First-principles data

1. Ca2Ag7 (Cmcm), r2SCAN-optimized geometry with lattice parameters b < a < c: r2SCAN + Boltzmann transport with a constant relaxation time (remark: this method missed its lab check on Hall coefficients for a constant mean free path) ordinary weak-field Hall coefficient at 295 K (negative if electron-like) (field along a) 2.99 ×10⁻¹⁰ m³/C, ordinary weak-field Hall coefficient at 295 K (negative if electron-like) (field along b) 1.32 ×10⁻¹⁰ m³/C, ordinary weak-field Hall coefficient at 295 K (negative if electron-like) (field along c) 4.80 ×10⁻¹⁰ m³/C, ordinary weak-field Hall coefficient at 295 K (negative if electron-like) (averaged over directions) 3.04 ×10⁻¹⁰ m³/C
2. single Mo atom inserted into an amorphous SiN:H network with 20 at.% H, for q = 0, averaged over cells with only the lowest-energy site of each counted: r2SCAN (remark: not checked against measurements; the glass is a bond-switching model; the glass settled further in some cells) solution energy (against bulk Mo) 2.86 eV, solution energy (against a free Mo atom) -2.76 eV
3. In-Ga-Zn oxide (amorphous, 2:1:3 metal atomic ratio), Zn atom (bonded to 4 O; to 6 O without the defect; 3.15 Å from the defect) at interstitial H (charge -1; as a hydroxyl; nearest metals In at 2.5 Å, Zn at 2.7 Å, In at 2.8 Å, In at 2.8 Å and In at 3.1 Å): HSE06 on r2SCAN geometries (remark: such values missed their lab check; a learned potential made the glass; it may ionize in a larger cell; metals trap two of the electrons, and in HSE06 such forms are almost never as stable as charge +1; includes a lasting rearrangement of the glass) quadrupole coupling C_Q of ⁶⁷Zn -17.9 MHz
4. the aqueous equilibrium [Si(OH)4] + C7H6O3 ⇌ [Si(C7H5O3)(OH)3] + H2O, ligand, in any protonation state: salicylate: ωB97M-V/SMD//B3LYP-D4 with 12 explicit outer waters plus a DLPNO-CCSD(T) correction found without them (remark: not checked against measurements, and ωB97M-V/SMD's mean absolute error on binding constants is 1.8 log units) log10 of the equilibrium constant at 25 °C -2.9
5. otherwise clean germanium (001)-(2×1) surface whose top atomic layer is silicon, reaction H* + H* → H2(g) (recombinative desorption) at neighbouring atoms of two dimers in one row (Si-H and Si-H), slab model with a 2.56 nm² lateral cell: HSE06-D3(BJ)//r2SCAN+rVV10 (remark: not checked against measurements; a bare dimer is flat rather than buckled in some state; a state with two lone dangling bonds may have a lower, spin-polarized form; includes a rearrangement after desorption) desorption energy of the gaseous product -0.18 eV
6. amorphous Ga-Zn-O with Ga:Zn = 5:1, Ga atom (bonded to 4 O; 2.30 Å from the defect) at interstitial H (charge -1; as a hydroxyl; nearest metals Ga at 2.3 Å, Zn at 2.4 Å, Ga at 2.5 Å, Ga at 2.6 Å and Ga at 2.7 Å): HSE06 on r2SCAN geometries (remark: such values missed their lab check; a learned potential made the glass; metals trap two of the electrons, and in HSE06 such forms are almost never as stable as charge +1; includes a lasting rearrangement of the glass) quadrupole coupling C_Q of ⁷¹Ga 15.3 MHz
7. acac adsorbed on Rh(111), acac: acetylacetonate: r2SCAN+rVV10//rev-vdW-DF2 (remark: the same calculation in rev-vdW-DF2 missed its lab check; the slab's lower magnetic state isn't used) formation energy (against CH4(g), H2O(g) and H2(g)) 4.42 eV
8. In-Ga-Zn oxide (amorphous, 1:1:2 metal atomic ratio), In atom (bonded to 5 O at 2.04 to 2.23 Å), quenched sample no. 6, free of defects: r2SCAN with semicore states (remark: such values missed their lab check, which had only other elements; a learned potential made the glass) quadrupole coupling C_Q of ¹¹⁵In -241 MHz
9. amorphous In-Ga-Zn oxide (In:Ga:Zn = 3:1:2), O atom (bonded to 2 In and 1 Zn at 1.96 to 2.22 Å), defect-free, quenched sample 6: r2SCAN (remark: such values missed their lab check; a learned potential made the glass; the sign means little, as η is near 1) quadrupole coupling C_Q of ¹⁷O 4.48 MHz, field-gradient asymmetry η 0.99
10. the gas-phase reaction RhCp(CO)(NCMe) → RhCp(CO) + MeCN, NCMe: acetonitrile: a collision-limit estimate on ωB97M(2)//PBE0-D3(BJ) (remark: not checked against measurements; a ground state's spin is unsure) log10 of an upper bound on the high-pressure rate constant in s⁻¹ (200 °C) 1.7, log10 of an upper bound on the high-pressure rate constant in s⁻¹ (300 °C) 4.5, log10 of an upper bound on the high-pressure rate constant in s⁻¹ (400 °C) 6.5
11. wurtzite-type ZnO(10-10), clean surface, reaction Zn(hfac)2* + 2 H* (on O) → Zn vacancy holding 2 H + Zn(hfac)2(g) at a top Zn atom (originally bonded to 3 O), periodic surface cell, 1.34 nm² in area: ωB97M-V//r2SCAN+rVV10 (remark: not checked against measurements; a state may be metastable; a structure isn't fully relaxed; crowded by its periodic images) desorption energy of the etch product 3.36 eV
12. bare NiAl(110), N atom (bonded to H and 2 C, and to Al of the surface) of intact adsorbed HNMe2, coverage 1.08 per nm²: PBEsol ΔSCF on r2SCAN+rVV10 geometries (remark: its lab check passed, but had no case like this) core-level N 1s binding energy (from the Fermi level, calibrated to one measured line) 400.37 eV
13. Si(110), with one H on each top Si atom, etch step (*Si)(*SiH)2SiH + HBr(g) → (*Si)(*SiH)2SiBr + H2(g) (HBr replacing H), 1.25 nm² cell: r2SCAN+rVV10 (remark: not checked against measurements) adsorption energy before reaction (negative if bound) -0.13 eV, reaction energy (from the separated reactants to the separated products) -0.88 eV, reaction energy (from the separated reactants to the adsorbed products, before desorption) -0.11 eV
14. gas-phase reaction SnCl3(NEtMe) → SnCl3(NHMe) + C2H4: ωB97M-V//PBE0-D3(BJ) (remark: not checked against measurements) activation enthalpy at 298 K (one step) 291.6 kJ/mol, Gibbs energy of activation at 298 K and 1 bar (one step) 290 kJ/mol, Gibbs energy of activation at 500 K and 1 bar (one step) 290 kJ/mol, Gibbs energy of activation at 700 K and 1 bar (one step) 290 kJ/mol
15. TaF5 on α-cristobalite SiO2(101) with 2.4 trimethylsiloxy and 2.4 OH groups per nm², coverage 0.61 × 10¹⁴ cm⁻², molecular state: ωB97M-V//r2SCAN+rVV10 (remark: not checked against measurements; distant slab atoms move, so it may depend on the cell's size; one of several forms of this termination; counts from the monomer, though the vapour can be largely dimers) adsorption energy (negative if bound) -1.23 eV
16. AlN(10-10), with one NH2 on each top Al and one H on each top N, reaction N-AlMe2* + NH2 → N-AlMe(CH2)* + NH3 (hydrogen abstraction by a radical; following N-H* + AlMe3 → N-AlMe2* + CH4; the grafted Al is bonded to one N and one NH2 of the surface), 0.93 nm² cell: r2SCAN+rVV10 highest occupied level of the slab (after the step, with any gaseous product gone, relative to vacuum) -5.34 eV, lowest unoccupied level of the slab (after the step, with any gaseous product gone, relative to vacuum) -2.52 eV, change in the cell's outward dipole (after the step, with any gaseous product gone, from the surface before the step) 0.02 e Å
17. formation of cyclo[CH2CH2CH2CH2CHCH]* and H* from cyclo[CH2CH2CH2CH2CH2CH]* on the Mo(321) facet: optB88-vdW//rev-vdW-DF2 (remark: the same calculation in rev-vdW-DF2 missed its lab check) activation barrier from the adsorbed reactant 0.20 eV
18. CH2CHCHCHCHCHCHCH ring adsorbed on Cu(111): rev-vdW-DF2 shortest bond from adsorbate C to surface Cu 2.18 Å, longest C-C bond length within the adsorbate 1.51 Å
19. S replacing Si at the (113) twin boundary in C54-phase TiSi2, substituting on the most open Si site, one solute atom per 0.72 nm², with a the shortest axis and c the longest: r2SCAN (remark: not checked against measurements) segregation energy from a substitutional site in bulk TiSi2 (negative if bound) -0.31 eV
20. SiO2 on Si0.75Ge0.25(110) strained to Si, Si dangling bond (backed by three Si, a centre of the Pb family) near the interface, 1.0 Å into the Si0.75Ge0.25 from interface 1: TASK (remark: one site in one model; shallow levels aren't counted) stable charge with the Fermi level at the VBM of Si0.75Ge0.25 0.00 e, stable charge with the Fermi level at the CBM of Si0.75Ge0.25 -1 e
21. the gas-phase oxidative addition Ru(CO)4 + SiH2Cl2 → RuH(SiHCl2)(CO)4: PW6B95-D3(BJ)//ωB97X-D3(BJ) (remark: the same calculation in ωB97M-V missed its lab check on transition metals' reaction enthalpies) reaction enthalpy at 298 K -138.2 kJ/mol
22. α-Al2O3, point defect W_i: r2SCAN with HSE06 band edges (remark: a lower state may be missing; an unsure finite-size correction; the guest may have taken a host atom's site) zero phonon line (hole capture at charge +2) 4.60 eV, relaxation energy (hole capture at charge +2) 2.92 eV, emission width at 300 K (hole capture at charge +2) 1.05 eV
23. In-Ga-Zn oxide (amorphous, 1:3:2 metal atomic ratio), O atom (bonded to 2 Ga and 1 Zn at 1.83 to 2.03 Å) (the lower in coupling of 2 such), quenched sample no. 1, free of defects: r2SCAN with semicore states (remark: such values missed their lab check; a learned potential made the glass) quadrupole coupling C_Q of ¹⁷O 5.09 MHz
24. amorphous InGaZnO4, In atom (bonded to 5 O; 3.02 Å from the defect) at interstitial H (charge -1; as a hydroxyl; nearest metals Ga at 2.2 Å, Ga at 2.5 Å, Ga at 2.7 Å, Zn at 2.8 Å and In at 3.0 Å): LAK on r2SCAN geometries (remark: such values missed their lab check, which had only other elements; a learned potential made the glass; metals trap two of the electrons, and in HSE06 such forms are almost never as stable as charge +1; includes a lasting rearrangement of the glass) quadrupole coupling C_Q of ¹¹⁵In 222 MHz